Calculated properties

| Crystal | Symmetry | Method | Volume [Å³ per atom] |
|---|---|---|---|
| monoclinic Mo3W2S6Se4 | Cm | r²SCAN+D3(BJ) | 19.0 |
| monoclinic Ti2ZrHfSe8 | C2/m | r²SCAN+rVV10 | 23.7 |
| Zr4Ti4Cu3Ag | Cm | DFT-PBEsol | 17.2 |
| rhombohedral ordered GaSe0.5S0.5 | R3m | r²SCAN+D3(BJ) | 22.9 |
| monoclinic Co4RhRu2 | Cm | SevenNet-0 (machine-learned potential) | 12.3 |
| C40 NbGe2 | - | PET-MAD-S 1.6 (machine-learned potential) | 16.1 |
| AgCuIn2S4 | I-42m | DFT-r2SCAN | 22.8 |
| Fe5Pt3Pd2 | P4/mmm | DFT-PBEsol | 13.3 |
| LaScO2Se | Cmcm | SevenNet-0 (machine-learned potential) | 18.4 |
| Pb3CdS4 | Pm-3m | DFT-r2SCAN | 25.2 |
| monoclinic NiPdTa2Si4 | Pm | DFT-PBEsol | 14.4 |
| monoclinic Pd5Ti2 | C2/c | SevenNet-0 (machine-learned potential) | 15.5 |